According to PBEsol+D3(BJ), triclinic C4H20B4Cl2N2O6 [P-1] has a computed minimum direct band gap of 3.800 eV.
According to PET-MAD-S 1.6 (machine-learned potential), Ru3Si2B2 [Cmmm] has a volume per atom of 11 Å^3/atom.
At the HSE06 level, KInSe [Cmcm] shows a computed bandgap of 0.7 eV.
At the PBEsol level, Ta8Ru3Cd [P4/mmm] shows a density of states N(E) averaged over approximately EF ± 0.4 eV of 0.826 states/eV per atom, a Hill shear modulus of 40.33 GPa, a Young's modulus (Voigt–Reuss–Hill average) of 114.0 GPa, an elastic tensor component C11 of 262.4 GPa, an elastic tensor component C12 of 254.7 GPa and an elastic tensor component C13 of 182.0 GPa.
At the HSE06 level, monoclinic PbNa2Br4 [C2/m] shows a computed bandgap of 3.8 eV.
At the HSE06 level, orthorhombic GaAl3Au2Rh4Mn2Ti4 [Fmm2] (-1.5% axial strain in the [010] direction) shows a computed bandgap of 0.0 eV.
At the MACE-MPA-0 (machine-learned potential) level, Ag8Cd [I4/mmm] shows a ΔHf of 0.0 eV atom⁻¹.
According to HSE06, In4SeS [R-3m] has a density of states N(E) averaged over approximately EF ± 0.4 eV of 0.290 states/eV per atom.